- Al5P4Sb in Imm2: GFN1-xTB (tight binding) volume 22 Å³ per atom
- KBiHf2Se6 in P4/mmm: LDA (remark: doubtful) density of states within about 0.2 eV of the Fermi level 0.155 states/eV per atom